We ran GGA-PBEsol on Ruddlesden-Popper Sr2HfO4 (I4/mmm, No. 139) (remark: doubtful) and found that its Hf-site bond length averaged over the 6 nearest neighbours is 2.051 Å.
We ran GGA-PBEsol on Hf3SiO8 (P2/m, No. 10) and found that its Hf-site bond length averaged over the 6 nearest neighbours is 2.063 Å.